GaN:B (16.7 cat%), layered hexagonal structure with the layers fixed flat, Ga$_{40}$B$_8$N$_{48}$ SQS supercell, one configuration, coherent with wurtzite (0001) at +2% biaxial strain
functional: PBEsol
remark: not checked against measurements
lattice parameter a: 3.135 Å
cell parameter c: 5.124 Å

In-Ga-Zn oxide (amorphous, 2:3:1 metal atomic ratio), O atom (bonded to 2 In and 2 Ga; 3.03 Å from the defect) at interstitial H (charge +1; as a hydroxyl; nearest metals In at 2.7 Å, In at 2.8 Å, In at 2.9 Å, In at 2.9 Å and In at 3.0 Å)
functional: HSE06 on r²SCAN geometries
remark: such values missed their lab check; a learned potential made the glass
nuclear quadrupole coupling constant C_Q of ¹⁷O: 4.25 MHz